DFT results

Pr2BiN (space group P4/nmm) was studied in r2SCAN meta-GGA, where its maximum phonon frequency ω_max at the Gamma point (no NAC) equals 495 cm-1.
CePd2Ga3 (space group P6/mmm) was studied in r2SCAN meta-GGA, where its calculated bandgap energy equals 0.00 eV.